{"formula": "CsCl-type RhIn", "sg": "Pm-3m", "case": "Bi substituting for In, 1 in 16", "xc": "DFT (r2SCAN)", "substitutional energy [eV]": 2.10}
{"formula": "Ca4Cd3Ag", "sg": "No. 229", "xc": "HISS", "DOS near E_F (about ±0.4 eV) [states/eV per atom]": 0.592, "E_mix (ref. CaAg and CaCd, both Pm-3m) [meV per atom]": 14.91}
{"formula": "Mg2AgGaS4", "sg": "I-42m", "case": "(100) surface, 5.7 Å film", "xc": "DFT (LDA)", "calculated direct gap E_g,dir [eV]": 1.725}
{"formula": "LaN2", "sg": "No. 15", "xc": "optPBE-vdW", "DOS near E_F (about ±0.2 eV) [states/eV per atom]": 0.545}
{"formula": "SrAg2AlSe4", "sg": "No. 23", "xc": "DFT (PBEsol)", "unit-cell parameter a [Å]": 6.973, "lattice parameter b [Å]": 7.022, "cell length c [Å]": 7.776, "density [g/cc]": 5.637, "average nearest-neighbor distance ⟨d_NN⟩ [Å]": 2.538, "Ag–neighbour distance averaged over the 5 closest atoms [Å]": 2.698}
{"formula": "ordered In0.5Al0.5P", "sg": "No. 39", "xc": "DFT (r2SCAN)", "unit-cell parameter a [Å]": 8.054, "lattice parameter b [Å]": 8.036, "cell length c [Å]": 11.34}
{"formula": "Sc2ZrIr9", "sg": "No. 123", "xc": "DFT (r2SCAN)", "DOS near E_F (about ±0.4 eV) [states/eV per atom]": 0.845}
{"formula": "LaZrAs", "sg": "P4/nmm", "case": "neutral La-on-Zr antisite, 24-atom cell, from the pure elements", "xc": "DFT (PBEsol)", "defect formation enthalpy ΔH_f [eV]": 1.00}
{"formula": "LaH2I", "sg": "No. 164", "case": "freestanding sheet, 2 layers thick", "xc": "N12-SX", "EA [eV]": 3.22}
{"formula": "BaCaZnTe3", "sg": "No. 63", "case": "neutral vacancy on the Ba sublattice (V_Ba), cell size N_atoms = 36", "xc": "DFT (r2SCAN)", "average outward movement of the atoms coordinating the defect site [Å]": 0.027, "maximum atomic displacement in the host lattice [Å]": 0.122}
{"formula": "kesterite Cu2ZnSnSe4", "sg": "No. 82", "case": "Ga-on-Cu substitution (Ga_Cu) (site 1 of 2), 1/8 substitution", "xc": "DFT (r2SCAN)", "remark": "doubtful", "substitutional energy [eV]": 0.73}
{"formula": "Nb3W2Mo", "sg": "No. 99", "case": "(110) surface plane, t_film = 9.0 Å", "xc": "hybrid DFT (HSE06)", "calculated E_g [eV]": 0.00}